tetragonal Cu4 Li6 Mg1 S20 Si5 Zn4 (I-4), nickel-on-copper substitution (NiCu) by the study of a defect (r2SCAN, against HSE06's band edges) => ΔHf of the defect at EF = E_VBM + Eg/2 in its most favorable growth limit 0.76 eV
tetragonal Al1 In1 P2 (I-42d), calcium-on-indium substitution (CaIn) by the study of a defect (r2SCAN, against HSE06's band edges, with one trapped carrier's self-interaction removed) => ΔHf of the defect at EF = E_VBM + Eg/2 in its most favorable growth limit 1.51 eV
trigonal O6 Sc2 W1 (P321), hydrogen interstitial (H(i)) by the study of a defect (r2SCAN, against HSE06's band edges, with one trapped carrier's self-interaction removed) => ΔHf of the defect at EF = E_VBM + Eg/2 in its most favorable growth limit -0.51 eV
tetragonal lithium indate (LiInO2) (I41/amd), hydrogen interstitial (H(i)) by the study of a defect (r2SCAN, against HSE06's band edges) => ΔHf of the defect at EF = E_VBM + Eg/2 in its most favorable growth limit 0.16 eV
monoclinic C4 S6 (P21/c), boron-on-carbon substitution (BC) by the study of a defect (r2SCAN+rVV10, against HSE06's band edges) => ΔHf of the defect at EF = E_VBM + Eg/2 in its most favorable growth limit -0.39 eV
RbAlTiO4 (Pna21), interstitial H by the study of a defect (r2SCAN, against HSE06's band edges) => ΔHf of the defect at EF = E_VBM + Eg/2 in its most favorable growth limit 0.73 eV
α-SnO (P4/nmm), interstitial H by the study of a defect (r2SCAN+rVV10, against HSE06's band edges) => ΔHf of the defect at EF = E_VBM + Eg/2 in its most favorable growth limit 1.88 eV
monoclinic Ag2 Al1 Ga2 H1 O6 (P21/m), zinc-on-gallium substitution (ZnGa) by the study of a defect (r2SCAN+rVV10, against HSE06's band edges) => ΔHf of the defect at EF = E_VBM + Eg/2 in its most favorable growth limit 0.74 eV
chalcopyrite silver thioaluminate, magnesium-on-aluminum substitution (MgAl) by the study of a defect (r2SCAN+rVV10, against HSE06's band edges) => ΔHf of the defect at EF = E_VBM + Eg/2 in its most favorable growth limit 0.20 eV
hexagonal Mg2 S1 Se1 (P-6m2), lithium-on-magnesium substitution (LiMg) by the study of a defect (r2SCAN, against HSE06's band edges, with one trapped carrier's self-interaction removed) => ΔHf of the defect at EF = E_VBM + Eg/2 in its most favorable growth limit -0.75 eV
orthorhombic Ge1 O4 Ti1 (Cmmm), aluminum-on-titanium substitution (AlTi) by the study of a defect (r2SCAN, against HSE06's band edges, with one trapped carrier's self-interaction removed) => ΔHf of the defect at EF = E_VBM + Eg/2 in its most favorable growth limit 0.47 eV
tetragonal Mg1 Te2 Zn1 (I-42d), lithium-on-magnesium substitution (LiMg) by the study of a defect (r2SCAN, against HSE06's band edges, with one trapped carrier's self-interaction removed) => ΔHf of the defect at EF = E_VBM + Eg/2 in its most favorable growth limit -0.09 eV
monoclinic K3 O1 Sb1 (Cm), hydrogen interstitial (H(i)) by the study of a defect (r2SCAN+rVV10, against HSE06's band edges) => ΔHf of the defect at EF = E_VBM + Eg/2 in its most favorable growth limit 0.86 eV
Ba3SrC6 (Cm), N on C's site by the study of a defect (r2SCAN+rVV10, against HSE06's band edges) => ΔHf of the defect at EF = E_VBM + Eg/2 in its most favorable growth limit -0.17 eV
monoclinic Al3 As1 P2 (Cc), hydrogen interstitial (H(i)) by the study of a defect (r2SCAN+rVV10, against HSE06's band edges) => ΔHf of the defect at EF = E_VBM + Eg/2 in its most favorable growth limit 1.98 eV
wurtzite boron monoarsenide (P63mc), hydrogen interstitial (H(i)) by the study of a defect (r2SCAN+rVV10, against HSE06's band edges) => ΔHf of the defect at EF = E_VBM + Eg/2 in its most favorable growth limit 2.66 eV
tetragonal Be2 C3 Si2 (P-4m2), hydrogen interstitial (H(i)) by the study of a defect (r2SCAN, against HSE06's band edges) => ΔHf of the defect at EF = E_VBM + Eg/2 in its most favorable growth limit 1.36 eV
hexagonal Ga1 In1 S3 (P61), zinc-on-gallium substitution (ZnGa) by the study of a defect (r2SCAN, against HSE06's band edges) => ΔHf of the defect at EF = E_VBM + Eg/2 in its most favorable growth limit 0.72 eV
triclinic Na1 O10 Tl7 U2 (P1), nitrogen-on-oxygen substitution (NO) by the study of a defect (r2SCAN, against HSE06's band edges) => ΔHf of the defect at EF = E_VBM + Eg/2 in its most favorable growth limit 3.06 eV
orthorhombic As9 Ge11 (Pnnm), indium-on-germanium substitution (InGe) by the study of a defect (r2SCAN, against HSE06's band edges) => ΔHf of the defect at EF = E_VBM + Eg/2 in its most favorable growth limit 0.74 eV
orthorhombic Al4 Ga1 P5 (Cmc21), beryllium-on-aluminum substitution (BeAl) by the study of a defect (r2SCAN, against HSE06's band edges) => ΔHf of the defect at EF = E_VBM + Eg/2 in its most favorable growth limit 0.14 eV
orthorhombic Cd1 O4 Si1 Zn1 (Pnma), cobalt-on-zinc substitution (CoZn) by the study of a defect (r2SCAN, against HSE06's band edges) => ΔHf of the defect at EF = E_VBM + Eg/2 in its most favorable growth limit 0.06 eV
rhombohedral Ca4 Hf1 S12 Zr3 (R3), sodium-on-calcium substitution (NaCa) by the study of a defect (r2SCAN, against HSE06's band edges) => ΔHf of the defect at EF = E_VBM + Eg/2 in its most favorable growth limit 0.15 eV
monoclinic Be4 Hg1 Te5 (C2), hydrogen interstitial (H(i)) by the study of a defect (r2SCAN, against HSE06's band edges) => ΔHf of the defect at EF = E_VBM + Eg/2 in its most favorable growth limit 1.49 eV